First-principles data

crystal	symmetry	method	D_calc [g/cm3]	average nearest-neighbour interatomic distance [angstrom]	a [angstrom]	b [angstrom]	unit cell dimension c [angstrom]	mean bond length at the Al site for 5-fold coordination [angstrom]
Al2GeO5	Pnnm	DFT (r2SCAN)	3.797	1.781	7.926	8.045	5.668	1.878